Simulation summary

According to DFT-r2SCAN, Sr$_2$CaCo$_3$Si$_6$ (C2/m) has a density of electronic states g(E) within roughly 0.4 eV on either side of the Fermi level of 0.697 states/eV per atom, a Voigt–Reuss–Hill shear modulus of 59.57 GPa, a polycrystalline Young's modulus (Hill) of 147.8 GPa, a Hill-averaged Poisson ratio of 0.240, an isotropic aggregate V$_P$ of 6.370 km/s and a S-wave velocity of the polycrystalline material of 3.725 km/s. At the DFT-PBEsol level, Cd2Be2S3Se (Amm2) shows a relative permittivity ε$_r$ (electronic contribution, averaged over directions) of 6.260 and a mean long-wavelength refractive index of 2.502.